DFT results

Q: What does r²SCAN on HSE06 geometries give for a strontium atom occupying a hafnium lattice site in monoclinic hafnia in P2_1/c, monoclinic (charge -1, spin 1/2, about C1 symmetry, nucleus: O with 2 Hf at 2.02 to 2.09 Å, 1 O at 2.09 Å and 1 Sr at 2.38 Å, with the most spin) (remark: this charge is never the stable one)?
A: The nuclear quadrupole coupling constant of ¹⁷O is -8.43 MHz and the local spin population from Voronoi analysis is 0.531 electrons.

Q: What does r²SCAN+rVV10 give for polar orthorhombic (Pca21) HfO2 with Al on 6.25% of the cation sites and Ta on 6.25% of the cation sites ((001) film at -2% biaxial strain, one quasi-random Hf28Al2Ta2O64 cell, uniform polarization reversal through the tetragonal structure)?
A: The mean anion displacement between the two polarization states, relative to the cations is 0.555 Å and the anion effective charge Z_eff averaged over its displacement is -2.03 e.

Task: estimate the HSE06 ΔSCF on r²SCAN+rVV10 geometries result for a surface O atom (bonded to H and Zr, and to Zr of the adsorbate; 0.2 Å above the adsorbate-free surface's top heavy atom) beside intact adsorbed Zr(NMe2)4 on hydroxyl-covered monoclinic ZrO2(-111) with a bridging OH density of 4.5 × 10¹⁴ cm⁻² (adsorbed at an areal density of 0.75/nm²) (remark: its lab check passed, but had no case like this; a bond of the surface opens).
Answer: EB(O 1s) (adsorbate-free surface E_vac = 0, calibrated to one experimental line) 536.27 eV and binding energy offset of the oxygen 1s photoemission peak from the substrate's own peak 1.64 eV

Q: What does LC-ωPBE-D3(BJ)/SMD//B3LYP-D4 give for the oxidation of the In–Sb bond in the InSb cluster model InCl2(H2O)-SbH2 by H2O2 in aqueous solution (3 further explicit waters, etchant at 1 mol/L, a second alternative to the lowest path found, multistep oxidation) (remark: this method missed its lab check; rough, as a constrained structure stands in for a saddle; a closed shell was kept, though an open one is lower; the metal has fewer neighbors than in many solids, so may react far more easily than its film; the metal may hold too few waters; ωB97M-V's barriers on metals are below measured ones)?
A: The ΔG‡ at 25 °C (maximum rise in G from the reactants or any prior minimum) is 153.9 kJ mol⁻¹.

Q: What does PBEsol ΔSCF on HSE06 geometries give for an O atom (bonded to 2 Si at 1.65 to 1.66 Å with an angle of 142°; 2.1 Å from the defect's centre; 0.1 Å into the Si0.75Ge0.25 from the Si0.75Ge0.25/SiO2 interface at the channel's upper face) at a Si dangling bond (backed by one Ge, one O and one Si) with added F (charge 0; 0.2 Å into the Si0.75Ge0.25 from the Si0.75Ge0.25/SiO2 interface at the channel's upper face) in a stack of HfO2/SiO2 gate stack on Si0.75Ge0.25(001) biaxially strained to Si (remark: atoms' shifts narrowly missed their lab check; one small model of the interface; the alloy is an ordered stand-in; includes this model's interface dipole)?
A: The O 1s binding energy shift with respect to the average peak position within the amorphous SiO2 on top of the channel without the defect is -0.83 eV, the ΔEIS(O 1s) relative to the mean line in defect-free amorphous SiO2 on the channel's upper face is 0.22 eV and the screening contribution to the O 1s CLS vs. the mean line in defect-free amorphous SiO2 on the upper face of the channel is -1.05 eV.

Q: What does rev-vdW-DF2 give for the band of the bend of OH bonded to Si (mixed with the Si-O stretch of OH bonded to Si; motion of the slab's own bonds; 5 modes per cell) at the reacting site after the step O-SiMe3* + Al2Me6 → O-Al2Me5* + SiMe4 (earlier: SiMe3(NMe2) binds at O-H and loses NMe2 as HNMe2) on Q³ α-cristobalite SiO2(101) surface (4.9 SiOH nm⁻²) (simulation cell of 1.6 nm²) (remark: such values missed their lab check in r2SCAN+rVV10; the product may have lower forms)?
A: The harmonic freq. (intensity-weighted avg.) is 864 cm⁻¹.

Task: estimate the HSE06 on r²SCAN geometries result for an In atom (bonded to 5 O; 3.96 Å from the defect) at an O vacancy holding one H (charge -1; as H on metal; the missing O was bonded to 1 In and 2 Ga; nearest metals In at 1.8 Å, Ga at 1.8 Å, Ga at 2.4 Å, Ga at 3.2 Å and Ga at 3.3 Å) in amorphous oxide with a metal composition of In:Ga:Zn = 1:4:1 (remark: such values missed their lab check, which had only other elements; a learned potential made the glass; metals trap two of the electrons, and in HSE06 such forms are almost never as stable as charge +1).
Answer: ¹¹⁵In quadrupolar coupling constant C_Q -155 MHz

Q: What does harmonic transition-state theory on optB88-vdW//rev-vdW-DF2 give for the surface reaction HCOOH_ads → HCO_ads + OH_ads on Ru(0001) with an O precoverage of 9.8 × 10¹⁴ atoms/cm² (A = 1.02 nm²) (remark: the same calculation in rev-vdW-DF2 missed its lab check on clean surfaces' barriers; the barrier may be too high, as the path starts above the reactants' lowest state; the layer rearranges into a higher form than its reference, and a lower one may exist; any barrier to entering the layer is left out)?
A: The decadic logarithm of the reactive sticking coefficient at 300 °C in the absence of blocking by the layer is -4.0.